{"formula": "2H-MoS2 (P63/mmc) with Re on 4.17% of the Mo sites (7.7×10²⁰ cm⁻³)", "case": "bulk layered crystal, periodic array of neutral dopants, at the undoped r2SCAN+rVV10 lattice, site symmetry -6m2", "xc": "r2SCAN+rVV10", "remark": "not checked against measurements", "⟨d_NN⟩ around Re [angstrom]": 2.386, "distance of Re from the ideal lattice position [angstrom]": 0.00, "⟨d_NN⟩ of the replaced atom in the pure host [angstrom]": 2.405}